First-principles data

formula & symmetry & case & functional & calculated electronic band gap [eV] \\
\hline
Ba4N2HI & R-3m & +2.25% uniaxial strain along [0001], other dimensions held & LDA & 1.14 \\
cubic intermetallic WTa & Fd$\bar{3}$m & cell parameters taken from WMo & HSE & 0.00 \\
YPd2AgGa2 & P-3m1 & - & GGA-PBEsol & 0.00 \\
tetragonal ScGa$_{2}$AlN$_{4}$ (scandium gallium aluminum nitride) & P$\bar{4}$m2 & (110)-plane biaxial strain: -2% & HSE & 3.55 \\
tetragonal intermetallic BaMgIn$_{3}$ & I4mm & - & HSEsol & 0.00 \\
tetragonal CaCuTeF & P4/nmm & - & r²SCAN & 2.22 \\
rhombohedral InGa$_{6}$P$_{7}$ (indium gallium phosphide) & R3m & pressure: 4 GPa & HISS & 2.11 \\
orthorhombic Cd$_{2}$Hg$_{2}$ZnSe$_{5}$ (cadmium mercury zinc selenide) & Imm2 & - & Hartree-Fock & 6.72 \\